Computed values

Crystal  Space group  Theory  Remark  ΔH_f [eV atom⁻¹]
Ba3Lu4O9  R3  r2SCAN+D3(BJ)  -  -3.54
ScRhGaAl4  P4/mmm  GGA-PBEsol  -  -0.64
Mg2Ge2P3N  C2  LDA  doubtful: it includes the strain energy of another functional's geometry  -0.38
ordered BeZn2SeTe1.5S0.5  Cm  HSE06  -  -0.71
barium magnesium telluride (BaMgTe2)  Cmcm  GGA-PBEsol  -  -1.27
Sn3Si7  R3m  MACE-MPA-0 (machine-learned potential)  -  0.13
Ba2HFI2  P-4m2  PET-MAD-S 1.6+D3(BJ) (machine-learned potential)  -  -2.50
Zr-Pt-Zn compound ZrPtZn  P-62m  BLYP  doubtful: it includes the strain energy of another functional's geometry  -0.85
ordered Na1.5Li0.5SrSe2  Cm  HSE06  -  -1.61
Ca-Sc-Rh compound CaSc2Rh3  P4/mmm  optB88-vdW  doubtful: it includes the strain energy of another functional's geometry  -0.88
W2Mo2Ge3Si5  P4mm  GGA-PBEsol  -  -0.36
Ba2ZrS2Te2  I4/mmm  HSE06  doubtful: it includes the strain energy of another functional's geometry  -1.94